Calculated properties

## clean, dimerized Si0.5Ge0.5(100) with p(2x2) dimer buckling, C atom (in C8H13Pt; bonded to H and 2 C; C-C 1.37 to 1.45 Å) of reacted Pt(MeCp)Me3 (split into C8H13Pt (on Ge and Si) and CH3 (on Si)), coverage 0.82 per nm²
r2SCAN ΔSCF on r2SCAN+rVV10 geometries results
remark: not checked against measurements; one random arrangement of the alloy; other products may be lower
initial-state part of the C 1s shift (relative to C bonded to H, 2 C and Pt in gaseous Pt(MeCp)Me3, a mean over 2 such atoms): 0.99 eV

## Ru(0001) with 1 ML of H in fcc sites, C atom (bonded to 3 H and C; one of 2 alike) of intact adsorbed SiH3(NEt2), coverage 0.99 per nm²
r2SCAN ΔSCF on r2SCAN+rVV10 geometries results
remark: not checked against measurements
initial-state part of the C 1s shift (relative to C bonded to 3 H and C in gaseous SiH3(NEt2), after adding the adsorbate-free surface's work function): 0.96 eV